DFT results

Formula	Space group	System	Functional	Remark	Result
bare anatase TiO2(101)	-	Si atom (in C3H9Si; bonded to 3 C, and to O of the surface) of the adsorbed product of the step SiMe3(NMe2) → SiMe3* + NMe2*, coverage 0.86 per nm²	r²SCAN ΔSCF on r²SCAN+rVV10 geometries	its lab check passed, but had no case like this; the product may have lower forms	Si 2p3/2 core ionization energy (relative to the vacuum level of the surface with no adsorbate, calibrated using one experimental peak) 106.31 eV
amorphous In-Ga-Zn oxide (In:Ga:Zn = 2:2:1)	-	O atom (neighbours Ga at 1.80 Å (which has 4 O), Ga at 1.80 Å (4 O); 2.92 Å from the defect) at interstitial H (charge -1; as H on metal; nearest metals Ga at 1.7 Å, Zn at 1.8 Å, Zn at 2.7 Å, Ga at 3.0 Å and Ga at 3.1 Å)	r2SCAN	not checked against measurements; a learned potential made the glass; usually not the lowest form at this charge; without the cell's charged background, about 0.2 eV higher per unit of positive charge; with the core hole its sign may differ	initial-state oxygen 1s core-electron binding energy minus its mean value in the film without defects -0.48 eV; initial-state O 1s core-level binding energy shift relative to the same atom in the defect-free structure -0.81 eV
substrate-free Hf0.5Zr0.5O2 film with a thickness of 6 cation layers, cut parallel to the (010) plane of the polar Pca21 crystal	-	polarized along c, alternating planes of hafnium and zirconium, 1 oxygen per 27 Å² of each face exchanged for 2 chlorine apiece	r²SCAN+rVV10	not checked against measurements; the k-mesh can miss a band edge	χ (bulk CBM, two-surface average) 4.31 eV
the gas-phase reaction GaCl(OH)2 → GaCl(OH) + OH	-	-	PBE0-D3(BJ)	not checked against measurements	bond dissociation energy at 298 K (as an enthalpy) 404.6 kJ mol⁻¹; ΔS of reaction at T = 298 K and p = 1 bar 162 J/(mol K)
a-Ta2O5 with an OH site density of 4.7 sites/nm²	-	reaction HfCp(NMe2)3 → Hf(C5H5)(NMe2)2* + NMe2* (HfCp(NMe2)3 = (cyclopentadienyl)tris(dimethylamido)hafnium), 1.27 nm² supercell	HSE06-D3(BJ)//r²SCAN+rVV10	r2SCAN+rVV10 missed its lab check on barriers; one patch of a glass that a learned potential made; the slab has a lower form	activation energy E_a referenced to the adsorbed state 0.29 eV; E_TS relative to the separated reactants -1.82 eV
orthorhombic Rh8Zn5B4	#65	crystal structure from r2SCAN, cell edges c, a, b in order of increasing length	LAK	-	ρλ along the a axis at constant λ 20.5 ×10⁻¹⁶ Ω m²; ρλ along the b axis at constant λ 33.3 ×10⁻¹⁶ Ω m²; ρ₀λ product along c (constant mean free path approximation) 12.0 ×10⁻¹⁶ Ω m²; resistivity-mean free path product ρλ in the constant-λ approximation (from the orientationally averaged conductivity) 18.5 ×10⁻¹⁶ Ω m²
reaction HCl* → Cl* + H* on Si-terminated tetragonal MoSi2(112) precovered with 8.1 Cl per nm²	-	surface cell area 1.24 nm²	rev-vdW-DF2	not checked against measurements; the surface itself rearranges; the layer rearranges into a lower form than its reference; the layer has a lower arrangement that the search missed; may include a further rebuilding of the surface	reaction energy with each species adsorbed separately -0.26 eV
thermal ALD of CoAl on Al/Co-terminated CoAl(110) from Co(Me-amd)2, then AlH(CH3)2	-	doses: 10 Pa for 2 s then 100 Pa for 10 s, with 5 s purges, Me-amd: N,N'-dimethylacetamidinate	a mean-field microkinetic model on r²SCAN+rVV10//rev-vdW-DF2 (worse than guessing on published processes)	this model missed its lab check; the model has no sink for the precursor's carbon, so any that stays limits growth; the precursor may be bound too weakly, as this method favours another spin; the slab's lower magnetic state isn't used; no growth of CoAl, with solid C favoured; that may be false, as this functional puts deposition too far uphill	net Al growth per cycle at 100 °C 0.00 atoms/nm²; net Co growth per cycle at 100 °C 0.00 atoms/nm²
layer of F adatoms on NiSi(010) with Ni/Si termination (lattice constants b < a < c)	-	surface cell area 1.16 nm²	RPBE//rev-vdW-DF2	not checked against measurements; at best metastable in rev-vdW-DF2; lies above a mixture of thinner and denser layers in rev-vdW-DF2	ΔE_f per adsorbate at 7.8 nm^-2 vs. F2(g), mean -3.78 eV; ΔE_f per adsorbate at 8.7 nm^-2 vs. F2(g), mean -3.65 eV
pristine Cu(111)	-	F atom (bonded to C; F-C 1.36 Å; one of 4 alike) of intact adsorbed hexafluorobutadiene, adsorbed at a surface density of 1.14 × 10¹⁴ per cm²	PBEsol ΔSCF on r²SCAN+rVV10 geometries	its lab check passed, but had no case like this	F 1s core-electron binding energy (CEBE) from E_F on a scale anchored to one measured line 685.86 eV
a-In–Ga–Zn–O with cation ratio In:Ga:Zn = 5:1:6	-	Zn atom (bonded to 4 O; 3.30 Å from the defect) at interstitial H (charge +1; as a hydroxyl; nearest metals Zn at 2.2 Å, Zn at 2.3 Å, Zn at 2.4 Å, In at 2.8 Å and In at 2.9 Å)	HSE06 on r²SCAN geometries	such values missed their lab check; a learned potential made the glass	⁶⁷Zn NMR quadrupolar coupling parameter C_Q 12.7 MHz
the reaction CH3CCHCCH2* → CH3CCHCCH* + H* on Al/Ir-terminated IrAl(110)	-	-	rev-vdW-DF2	-	TS C···H distance (bond cleavage) 1.55 Å; ν_imag of the transition state (magnitude, slab frozen) 870 cm^-1; transition-state net Bader charge of the adsorbate -1.07 e; zero-point energy correction to the forward activation energy -0.14 eV